First-principles data

compound  case  method  shortest bond from adsorbate Zn to surface Zn [Å]
atomic Zn adsorbed on Ru(0001) precovered with 15.7 Zn per nm²  1.02 nm² cell  rev-vdW-DF2  2.57